Computed values

Calculations on magnesium- and silicon-codoped wurtzite GaN, with 4.17% and 4.17% of cation sites occupied, respectively (zero stress, one Ga44Mg2Si2N48 SQS supercell, best unconstrained minimum-energy path found for switching 48 f.u.) with r²SCAN (remark: not checked against measurements) yield a polarization switching barrier of 113.2 meV per formula unit.
With r2SCAN+rVV10, we obtain for wurtzite AlN with Mg on 25% of the cation sites and Ta on 12.5% of the cation sites ((0001) film at -1% biaxial strain, one quasi-random Al30Mg12Ta6N48 cell, lowest unconstrained path found for polarization reversal in 48 formula units) (remark: not checked against measurements) a polarization switching barrier of 64.9 meV per formula unit.
Calculations on wurtzite GaN containing 33.3 at.% scandium relative to total cations ((0001) film, 0% biaxial strain, Ga32Sc16N48 SQS cell, homogeneous polarization switching via the h-BN-like structure) with HSE06 on r2SCAN+rVV10 geometries (remark: not checked against measurements) yield a polarization switching barrier of 329.1 meV per formula unit.
With GGA-PBEsol, we obtain for polar orthorhombic (Pca21) HfO2 ((111)-oriented film under +3% epitaxial (biaxial) strain, coherent switching by the shift-across (SA) path through Pbcm) (remark: not checked against measurements) a polarization switching barrier of 194.0 meV per formula unit and a spontaneous polarisation along c, taken as half the switched charge of 74.2 μC/cm².
Calculations on polar orthorhombic (Pca21) HfO2 with Ce on 6.25% of the cation sites ((111) film at +1% biaxial strain, one quasi-random Hf30Ce2O64 cell, lowest unconstrained path found for polarization reversal in 32 formula units) with GGA-PBEsol (remark: not checked against measurements) yield a polarization switching barrier of 58.3 meV per formula unit.
Calculations on AlN (wurtzite, P6_3mc) (uniform switching path through layered-hexagonal, (0001) film, ε_biax = +1%) with HSE06 on r2SCAN+rVV10 geometries (remark: not checked against measurements) yield a polarization switching barrier of 353.6 meV per formula unit.
With LDA, we obtain for polar orthorhombic (Pca21) ZrO2 (stress-free, lowest unconstrained path found for polarization reversal in 32 formula units) (remark: not checked against measurements; its saddle is one of uniform reversal) a polarization switching barrier of 38.3 meV per formula unit.
With HSE06 on r2SCAN+rVV10 geometries, we obtain for orthorhombic (oIII, Pca2_1) HfO2 with 1.56% of its oxygen sites left vacant without charge compensation ((111) film at +2% biaxial strain, Hf32O63 cell, uniform polarization reversal with oxygen crossing the cation planes, through Pbcm) (remark: not checked against measurements) a polarization switching barrier of 209.6 meV per formula unit.
With HSE06 on r2SCAN+rVV10 geometries, we obtain for wurtzite Al0.67Sc0.33N containing 8.33 at.% lanthanum relative to total cations ((0001) film, -1% biaxial strain, Al28Sc16La4N48 SQS cell, homogeneous polarization switching via the h-BN-like structure) (remark: not checked against measurements) a polarization switching barrier of 367.2 meV per formula unit.
Calculations on polar orthorhombic (Pca21) Hf0.5Zr0.5O2 with Y on 12.5% of the cation sites and Ta on 12.5% of the cation sites (all stresses relaxed to zero, one SQS model Hf12Zr12Y4Ta4O64, homogeneous (not domain-wall) switching with polar and spacer layers swapped) with r2SCAN+rVV10 (remark: not checked against measurements; another path to the same state is lower) yield a polarization switching barrier of 72.2 meV per formula unit.
With GGA-PBEsol, we obtain for polar orthorhombic (Pca21) ZrO2 with Y on 6.25% of the cation sites and Ta on 6.25% of the cation sites ((001) layer under equibiaxial strain of +2%, one Zr28Y2Ta2O64 special quasi-random cell, domain-wall-free switching through Pbcm with oxygen displaced across the cation layers) (remark: not checked against measurements) a polarization switching barrier of 140.6 meV per formula unit, an energy of the polarization-reversed state with respect to the starting state, for a fixed dopant arrangement of -0.5 meV per formula unit and a spontaneous polarisation along c, taken as half the switched charge of 70.2 μC/cm².
With r2SCAN+rVV10, we obtain for polar orthorhombic (Pca21) Hf0.5Zr0.5O2 with Ca on 3.12% of the cation sites and compensating vacancies on 1.56% of the O sites ((001) film at -1% biaxial strain, one quasi-random Zr16Hf15CaO63 cell, uniform polarization reversal with the polar and spacer layers swapping roles) (remark: not checked against measurements) a polarization switching barrier of 57.5 meV per formula unit, an energy of the polarization-reversed state with respect to the starting state, for a fixed dopant arrangement of 20.5 meV per formula unit and a spontaneous polarisation along c, taken as half the switched charge of 52.5 μC/cm².
With GGA-PBEsol, we obtain for polar orthorhombic (Pca21) HfO2 with Y on 12.5% of the cation sites and Ta on 12.5% of the cation sites (no applied stress, one quasirandom Hf24Y4Ta4O64 supercell, single-domain homogeneous reversal by way of the T phase (P4_2/nmc)) (remark: not checked against measurements) a polarization switching barrier of 55.6 meV per formula unit, an energy of the polarization-reversed state with respect to the starting state, for a fixed dopant arrangement of -2.1 meV per formula unit and a spontaneous polarisation along c, taken as half the switched charge of 53.5 μC/cm².
Calculations on polar orthorhombic (Pca21) HfO2 with Mg on 3.12% of the cation sites and compensating vacancies on 1.56% of the O sites ((111) film at 0% biaxial strain, one quasi-random Hf31MgO63 cell, uniform polarization reversal with oxygen crossing the cation planes, through Pbcm) with r²SCAN (remark: not checked against measurements) yield a polarization switching barrier of 173.0 meV per formula unit, an energy of the polarization-reversed state with respect to the starting state, for a fixed dopant arrangement of 0.0 meV per formula unit and a spontaneous polarisation along c, taken as half the switched charge of 68.0 μC/cm².
Calculations on wurtzite Al0.75Sc0.25N containing 8.33 at.% boron relative to total cations ((0001) film, -1% biaxial strain, Al32Sc12B4N48 SQS cell, homogeneous polarization switching via the h-BN-like structure) with HSE06 on r2SCAN+rVV10 geometries (remark: not checked against measurements) yield a polarization switching barrier of 256.8 meV per formula unit.
Calculations on wurtzite Al0.75Sc0.25N containing 33.3 at.% gallium relative to total cations (zero stress, one Al20Ga16Sc12N48 SQS supercell, best unconstrained minimum-energy path found for switching 48 f.u.) with r²SCAN (remark: not checked against measurements) yield a polarization switching barrier of 81.9 meV per formula unit.
Calculations on magnesium- and tantalum-codoped wurtzite GaN, with 33.3% and 16.7% of cation sites occupied, respectively (zero stress, one Ga24Mg16Ta8N48 SQS supercell, best unconstrained minimum-energy path found for switching 48 f.u.) with r2SCAN+rVV10 (remark: not checked against measurements) yield a polarization switching barrier of 49.9 meV per formula unit.
Calculations on La-doped wurtzite AlN with La on 8.33% of cation sites, filling adjacent (0001) planes one after another (no applied stress, Al44La4N48 supercell, polarization reversed uniformly by way of the layered hexagonal phase) with LDA (remark: not checked against measurements) yield a polarization switching barrier of 262.6 meV per formula unit, an energy of the polarization-reversed state with respect to the starting state, for a fixed dopant arrangement of 0.0 meV per formula unit and a spontaneous polarisation along c, taken as half the switched charge of 128.2 μC/cm².
Calculations on polar orthorhombic (Pca21) Hf0.5Zr0.5O2 with Gd on 3.12% of the cation sites and Ta on 3.12% of the cation sites (stress-free, one quasi-random Hf15Zr15GdTaO64 cell, uniform polarization reversal with the polar and spacer layers swapping roles) with r²SCAN (remark: not checked against measurements; another path to the same state is lower) yield a polarization switching barrier of 61.3 meV per formula unit.
With r²SCAN, we obtain for polar orthorhombic (Pca21) ZrO2 with Lu on 3.12% of the cation sites and Nb on 3.12% of the cation sites (stress-free, one quasi-random Zr30LuNbO64 cell, uniform polarization reversal with oxygen crossing the cation planes, through Pbcm) (remark: not checked against measurements) a polarization switching barrier of 142.1 meV per formula unit, an energy of the polarization-reversed state with respect to the starting state, for a fixed dopant arrangement of 0.2 meV per formula unit and a spontaneous polarisation along c, taken as half the switched charge of 68.0 μC/cm².
With r²SCAN, we obtain for polar orthorhombic HfO2 (space group 29) with cation-site Ba at 3.12% and compensating O vacancies on 1.56% of the O sublattice ((111)-oriented film at -2% epitaxial strain, biaxial, one Hf31BaO63 special quasirandom structure, uniform switching through the t-phase) (remark: not checked against measurements; the tetragonal structure is no minimum here, so the path may pass by others) a polarization switching barrier of 78.1 meV per formula unit, an energy of the polarization-reversed state with respect to the starting state, for a fixed dopant arrangement of 69.9 meV per formula unit and a spontaneous polarisation along c, taken as half the switched charge of 50.5 μC/cm².
With GGA-PBEsol, we obtain for ZrO2 in the polar orthorhombic Pca2_1 structure with Al replacing 3.12% and Gd replacing 3.12% of the cations, charge-balanced by vacancies on 1.56% of the O sites (zero stress, one Zr30AlGdO63 SQS supercell, best unconstrained minimum-energy path found for switching 32 f.u.) (remark: not checked against measurements) a polarization switching barrier of 14.6 meV per formula unit.
Calculations on wurtzite GaN containing 25 at.% gadolinium relative to total cations (zero stress, one Ga36Gd12N48 SQS supercell, best unconstrained minimum-energy path found for switching 48 f.u.) with GGA-PBEsol (remark: not checked against measurements) yield a polarization switching barrier of 82.6 meV per formula unit.
Calculations on wurtzite AlN with Y on 16.7% of the cation sites ((0001) film at +1% biaxial strain, one quasi-random Al40Y8N48 cell, uniform polarization reversal through the layered hexagonal structure) with HSE06 on r2SCAN+rVV10 geometries (remark: not checked against measurements) yield a polarization switching barrier of 328.8 meV per formula unit.
With HSE06 on r2SCAN+rVV10 geometries, we obtain for Ti-doped polar orthorhombic ZrO2 (Pca2₁) with Ti on 3.12% of cation sites (no applied stress, one quasirandom Zr31TiO64 supercell, single-domain homogeneous reversal by way of the T phase (P4_2/nmc)) (remark: not checked against measurements) a polarization switching barrier of 35.0 meV per formula unit.
Calculations on wurtzite AlN containing 41.7 at.% erbium relative to total cations (zero stress, one Al28Er20N48 SQS supercell, coherent switching path through the planar layered-hexagonal structure) with GGA-PBEsol (remark: not checked against measurements) yield a polarization switching barrier of 122.8 meV per formula unit, an energy of the polarization-reversed state with respect to the starting state, for a fixed dopant arrangement of -7.4 meV per formula unit and a spontaneous polarisation along c, taken as half the switched charge of 99.9 μC/cm².
Calculations on orthorhombic (oIII, Pca2_1) Hf0.5Zr0.5O2 with 1.56% of its oxygen sites left vacant without charge compensation (zero external stress, single Hf16Zr16O63 SQS cell, concerted ferroelectric switching by O migration across the cation layers via Pbcm) with LDA (remark: not checked against measurements) yield a polarization switching barrier of 134.0 meV per formula unit, an energy of the polarization-reversed state with respect to the starting state, for a fixed dopant arrangement of 0.0 meV per formula unit and a spontaneous polarisation along c, taken as half the switched charge of 65.7 μC/cm².
With GGA-PBEsol, we obtain for polar orthorhombic (Pca21) HfO2 with La on 3.12% of the cation sites and Ta on 3.12% of the cation sites (stress-free, one quasi-random Hf30LaTaO64 cell, uniform polarization reversal with the polar and spacer layers swapping roles) (remark: not checked against measurements; another path to the same state is lower) a polarization switching barrier of 77.0 meV per formula unit.
Calculations on wurtzite GaN containing 8.33 at.% yttrium relative to total cations ((0001) film, 0% biaxial strain, Ga44Y4N48 SQS cell, homogeneous polarization switching via the h-BN-like structure) with GGA-PBEsol (remark: not checked against measurements) yield a polarization switching barrier of 481.0 meV per formula unit and an energy of the polarization-reversed state with respect to the starting state, for a fixed dopant arrangement of 0.3 meV per formula unit.
Calculations on polar orthorhombic Hf0.5Zr0.5O2 (space group 29) with cation-site Bi at 12.5% and compensating O vacancies on 3.12% of the O sublattice (no applied stress, one quasirandom Hf14Zr14Bi4O62 supercell, single-domain homogeneous reversal by way of the T phase (P4_2/nmc)) with GGA-PBEsol (remark: not checked against measurements) yield a polarization switching barrier of 48.9 meV per formula unit, an energy of the polarization-reversed state with respect to the starting state, for a fixed dopant arrangement of 27.9 meV per formula unit and a spontaneous polarisation along c, taken as half the switched charge of 41.0 μC/cm².
With LDA, we obtain for wurtzite GaN containing 41.7 at.% scandium relative to total cations ((0001) film, -3% biaxial strain, Ga28Sc20N48 SQS cell, homogeneous polarization switching via the h-BN-like structure) (remark: not checked against measurements) a polarization switching barrier of 455.7 meV per formula unit and an energy of the polarization-reversed state with respect to the starting state, for a fixed dopant arrangement of -1.4 meV per formula unit.
Calculations on polar orthorhombic Hf0.5Zr0.5O2 (space group 29) with cation-site Sc at 6.25% and compensating O vacancies on 1.56% of the O sublattice (film orientation (001), biaxial strain +2%, one Hf15Zr15Sc2O63 SQS, switching path: uniform, polar ↔ spacer layer swap) with LDA (remark: not checked against measurements) yield a polarization switching barrier of 23.6 meV per formula unit, an energy of the polarization-reversed state with respect to the starting state, for a fixed dopant arrangement of 8.4 meV per formula unit and a spontaneous polarisation along c, taken as half the switched charge of 46.9 μC/cm².